DFT results

the gas-phase addition MoO2Cl2 + H2 → Mo(OH)2Cl2 by ωB97M-V//ωB97X-D3(BJ) (remark: not checked against measurements) => enthalpy of reaction at 298 K -10.2 kJ/mol, reaction Gibbs free energy (T = 100 °C, p = 1 bar) 22.6 kJ/mol, reaction Gibbs free energy (T = 200 °C, p = 1 bar) 31.8 kJ/mol, reaction Gibbs free energy (T = 300 °C, p = 1 bar) 41.0 kJ/mol, reaction Gibbs free energy (T = 400 °C, p = 1 bar) 50.3 kJ/mol
reaction NbF5(g) + SiH2Cl2(g) → Nb(SiHCl2)F4(g) + HF(g) by r²SCAN-D4//ωB97X-D3(BJ) (remark: not checked against measurements) => enthalpy of reaction at 298 K 168.6 kJ/mol
the gas-phase reaction HfCp2Cl2 + cyclo[NHSiH2NHSiH2] → Hf(cyclo[NSiH2NHSiH2])Cp2Cl + HCl, second reactant: a molecular model of a silazane ring of two Si; surface modeled: silicon nitride by r²SCAN-D4//ωB97X-D3(BJ) (remark: not checked against measurements; a structure keeps a stray imaginary mode) => enthalpy of reaction at 298 K 68.0 kJ/mol
gas-phase ligand-exchange reaction NbBr5 + AlH(CH3)2 → NbHBr4 + Al(CH3)2Br by ωB97M-V//ωB97X-D3(BJ) (remark: not checked against measurements) => enthalpy of reaction at 298 K -85.6 kJ/mol, reaction Gibbs free energy (T = 100 °C, p = 1 bar) -90.3 kJ/mol, reaction Gibbs free energy (T = 200 °C, p = 1 bar) -91.6 kJ/mol, reaction Gibbs free energy (T = 300 °C, p = 1 bar) -92.8 kJ/mol, reaction Gibbs free energy (T = 400 °C, p = 1 bar) -94.0 kJ/mol
gas-phase reaction CH3CH2CH2N(CH3)CH3 → HN(CH3)2 + CH3CHCH2 by optB88-vdW//PBE0-D3(BJ) (remark: not checked against measurements) => reaction enthalpy at 298 K 72.2 kJ/mol
gas-phase ligand-exchange reaction MoOCl4 + SiH(CH3)3 → MoH(O)Cl3 + SiCl(CH3)3 by CCSD(T)//ωB97X-D3(BJ) (remark: not checked against measurements) => enthalpy of reaction at 298 K -64.2 kJ/mol
gas-phase reaction VCl4 + HF → VFCl3 + HCl by ωB97M(2)//PBE0-D3(BJ) (remark: not checked against measurements) => reaction enthalpy at 298 K -4.7 kJ/mol
gas-phase reaction NbF5 → NbF4 + F by r²SCAN-D4//PBE0-D3(BJ) (remark: not checked against measurements) => reaction enthalpy at 298 K 535.6 kJ/mol
reaction AlF3(g) + SiHCl3(g) → Al(SiCl3)F2(g) + HF(g) by PW6B95-D3(BJ)//ωB97X-D3(BJ) (remark: not checked against measurements) => enthalpy of reaction at 298 K 165.7 kJ/mol
the gas-phase reaction SiMeCl3 + NH3 → SiMeCl2(NH2) + HCl by ωB97M(2)//PBE0-D3(BJ) => reaction enthalpy at 298 K 25.5 kJ/mol
gas-phase reaction Rh(acac)(cod) → Rh(cyclo[CH2CH2CHCHCH2CHCHCH])(acac) + H, acac: acetylacetonate, cod: 1,5-cyclooctadiene by ωB97M(2)//PBE0-D3(BJ) (remark: not checked against measurements) => reaction enthalpy at 298 K 373.0 kJ/mol
gas-phase reaction CH3CH(OH)CH2NCH2 → CH3CHCHNCH2 + H2O by r²SCAN+rVV10//PBE0-D3(BJ) (remark: not checked against measurements) => reaction enthalpy at 298 K 41.5 kJ/mol
gas-phase reaction SiCl3N(CH3)2 → CH3NCH2 + SiHCl3 by r²SCAN-D4//PBE0-D3(BJ) (remark: not checked against measurements) => reaction enthalpy at 298 K 168.9 kJ/mol
gas-phase reaction Mo(EtCp)2H2 + NH3 → Mo(EtCp)2H(NH2) + H2 by ωB97M-V//PBE0-D3(BJ) (remark: not checked against measurements) => reaction enthalpy at 298 K 65.9 kJ/mol, ΔG (298 K, 1 bar) 75 kJ/mol, ΔG (500 K, 1 bar) 80 kJ/mol, ΔG (700 K, 1 bar) 84 kJ/mol
gas-phase reaction Al(iPr)3 + H2O → Al(iPr)2(OH) + C3H8 by ωB97M-V//PBE0-D3(BJ) (remark: not checked against measurements) => reaction enthalpy at 298 K -160.4 kJ/mol, ΔG (298 K, 1 bar) -164 kJ/mol, ΔG (500 K, 1 bar) -168 kJ/mol, ΔG (700 K, 1 bar) -172 kJ/mol
the gas-phase reaction Hdmap → CH3N(CH3)CH2CHCH2 + H2O, Hdmap: 1-dimethylamino-2-propanol by optB88-vdW//PBE0-D3(BJ) (remark: not checked against measurements) => reaction enthalpy at 298 K 65.4 kJ/mol
gas-phase reaction Si(CH3)3(N(CH3)2) → Si(CH3)3(N(CH2)(CH3)) + H by rev-vdW-DF2//PBE0-D3(BJ) (remark: not checked against measurements) => reaction enthalpy at 298 K 369.6 kJ/mol
gas-phase reaction Hf(NMe2)4 + H2S → Hf(NMe2)3(SH) + HNMe2 by ωB97M(2)//PBE0-D3(BJ) (remark: not checked against measurements) => reaction enthalpy at 298 K -41.3 kJ/mol
gas-phase reaction La(NEtMe)3 → LaH(NEtMe)2 + MeN=CHMe by CCSD(T)//PBE0-D3(BJ) (remark: not checked against measurements) => reaction enthalpy at 298 K 172.3 kJ/mol
gas-phase reaction Pb(NEtMe)2 → Pb(NHMe)(NEtMe) + C2H4 by ωB97M-V//PBE0-D3(BJ) (remark: not checked against measurements) => reaction enthalpy at 298 K 72.1 kJ/mol, ΔG (298 K, 1 bar) 19 kJ/mol, ΔG (500 K, 1 bar) -18 kJ/mol, ΔG (700 K, 1 bar) -55 kJ/mol
gas-phase reaction Hf(CH3O)(MeCp)2(CH3) + SiH3NHSiH3 → Hf(N(SiH3)2)(CH3O)(MeCp)2 + CH4, second reactant: a molecular model of an imide bridge; surface modeled: silicon nitride by r²SCAN-D4//ωB97X-D3(BJ) (remark: not checked against measurements) => enthalpy of reaction at 298 K -127.1 kJ/mol
gas-phase reaction between RhH(CO)4 and atomic H yielding Rh(CO)4 and H2 by abstraction by r²SCAN-D4//ωB97X-D3(BJ) (remark: the same calculation in ωB97M-V missed its lab check on transition metals' reaction enthalpies) => enthalpy of reaction at 298 K -150.2 kJ/mol
gas-phase ligand exchange Rh(C2H4)2(acac) + AlH3 → RhH(C2H4)2 + AlH2(acac), acac: acetylacetonate by PBE0-D3(BJ)//ωB97X-D3(BJ) (remark: not checked against measurements) => enthalpy of reaction at 298 K -131.1 kJ/mol
gas-phase reaction Al(NHMe)3 → AlH(NHMe)2 + HN=CH2 by PBE0-D3(BJ) (remark: not checked against measurements) => reaction enthalpy at 298 K 188.0 kJ/mol, ΔrS(298 K, 1 bar) 159 J/(mol K)
protonolysis reaction MoO2F2(g) + HI(g) → MoO2FI(g) + HF(g) by PBE0-D3(BJ)//ωB97X-D3(BJ) (remark: the same calculation in ωB97M-V missed its lab check on transition metals' reaction enthalpies) => enthalpy of reaction at 298 K -5.5 kJ/mol
gas-phase abstraction Ru(cymene)(tmm) + OH → Ru(cyclo[C(C(CH3)2)CHCHC(CH3)CHCH])(tmm) + H2O, cymene: p-cymene, tmm: trimethylenemethane by PBE0-D3(BJ)//ωB97X-D3(BJ) (remark: the same calculation in ωB97M-V missed its lab check on transition metals' reaction enthalpies) => enthalpy of reaction at 298 K -131.2 kJ/mol
gas-phase reaction SiMe3(NEt2) + HF → SiMe3F + HNEt2 by ωB97M(2)//PBE0-D3(BJ) (remark: not checked against measurements) => reaction enthalpy at 298 K -98.3 kJ/mol
gas-phase reaction W((CH3)3CN)2(N(CH3)2)2 → W((CH3)3CN)2(N(CH3)2) + N(CH3)2 by r²SCAN+rVV10//PBE0-D3(BJ) (remark: not checked against measurements) => reaction enthalpy at 298 K 335.6 kJ/mol
the gas-phase oxidative addition IrH(PF3)3 + H2 → IrH3(PF3)3 by PW6B95-D3(BJ)//ωB97X-D3(BJ) (remark: the same calculation in ωB97M-V missed its lab check on transition metals' reaction enthalpies) => enthalpy of reaction at 298 K -104.2 kJ/mol
the gas-phase reaction Te(NHtBu)2 → Te(NH2)(NHtBu) + Me2C=CH2 by ωB97M-V//PBE0-D3(BJ) (remark: not checked against measurements) => reaction enthalpy at 298 K 70.0 kJ/mol, ΔG (298 K, 1 bar) 11 kJ/mol, ΔG (500 K, 1 bar) -30 kJ/mol, ΔG (700 K, 1 bar) -71 kJ/mol
gas-phase reaction Al(dmap)I2 → Al(dmap)I + I, dmap: 1-dimethylamino-2-propoxide by r²SCAN+rVV10//PBE0-D3(BJ) (remark: not checked against measurements) => reaction enthalpy at 298 K 353.1 kJ/mol
the gas-phase reaction CH2CHC(O)CHCHCCH → CH2CHCO + CHCHCCH by ωB97M-V//PBE0-D3(BJ) (remark: not checked against measurements) => reaction enthalpy at 298 K 399.2 kJ/mol